First-principles data

| compound | space group | system | method | remark | result | experiment |
|---|---|---|---|---|---|---|
| aluminum indium gallium sulfide AlInGa2S6 | R3 | - | DFT (PBE) | - | calculated smallest direct gap 1.372 eV | - |
| zinc-blende AlP | F-43m | +1.5% uniaxial strain along [001] | DFT (PBE) | - | static permittivity 10.5 | unstrained AlP (zincblende, F-43m): static permittivity = 9.8 (298 K) |
| GeSi5N8 | Pm | +2% uniaxial strain along [010], other dimensions held | DFT (PBEsol) | - | hole mass (harmonic mean over directions) 1.035 m_e; energy relative to the unstrained cell 6.560 meV/atom; uniaxial stress, positive in tension 9.701 GPa | - |
| Nb4WCN4 | P3m1 | - | DFT-LDA | - | density of states within about 0.2 eV of the Fermi level 0.221 states/eV per atom | - |
| NiCuSe2S2 | P2/m | strained +4.5% in shear between [010] and [100] | DFT (PBEsol) | - | mean distance to the nearest neighbour 2.283 Å; shortest distance from Se to its first shell of neighbours 2.370 Å; longest distance from Se to its first shell of neighbours 2.425 Å | - |
| InAl3AsBi3 | Cm | - | r2SCAN meta-GGA | - | mean distance from the Bi site to its 4 nearest neighbours 2.784 Å | - |
| Co2Mn3FeO8 | R-3m | - | PBE+U | - | net moment 0.79 μB per atom | - |
| Ga5Al3P4As4 | R3m | - | PBEsol+D3(BJ) | doubtful | mean electron mass 0.12 electron masses | - |